Simulation summary

- monoclinic HfO2, Cu–In defect pair (Cu_i–In_Hf), charge -1, spin 1/2, about C1 symmetry, nucleus: Hf with 7 O at 2.08 to 2.30 Å and 1 Cu at 2.58 Å, 2.58 Å from the atom with the most spin: DFT-HSE06 (remark: hardly checked against measurements for such a metal; this charge is never the stable one; the orbital term is left out, and may be large; the isotropic part lacks core polarization) smallest-magnitude principal value of the ¹⁷⁷Hf hyperfine tensor 21.9 MHz, principal component of A(¹⁷⁷Hf) with the second-largest magnitude 25.6 MHz, ¹⁷⁷Hf HFC principal value A_ii (greatest in magnitude) 49.8 MHz